First-principles data

epitaxial Mo strained to the in-plane lattice of Au(110) by rev-vdW-DF2 (remark: the same calculation in r2SCAN+rVV10 missed its lab check on wetting) => differential formation energy per atom of monolayer 1, unstrained bulk metal reference (wetting if negative) 2.17 eV, energy cost per atom of growing monolayer 2 from strain-free bulk metal -0.03 eV, energy cost per atom of growing monolayer 3 from strain-free bulk metal -0.18 eV, excess surface energy of the monolayer-covered substrate over the bare substrate, bulk-metal reference 2.88 J/m², adsorption energy per atom of the first monolayer, free-atom reference (positive = exothermic) 4.59 eV, first-monolayer subsurface energy relative to the surface overlayer, per atom (negative if burial is favoured) -0.97 eV
epitaxial Pd strained to the in-plane lattice of Al(100) by r2SCAN+rVV10 (remark: this method missed its lab check on wetting; this method wrongly makes the bulk metal magnetic) => differential formation energy per atom of monolayer 1, unstrained bulk metal reference (wetting if negative) -1.01 eV, energy cost per atom of growing monolayer 2 from strain-free bulk metal 0.20 eV, energy cost per atom of growing monolayer 3 from strain-free bulk metal 0.09 eV, excess surface energy of the monolayer-covered substrate over the bare substrate, bulk-metal reference -2.03 J/m²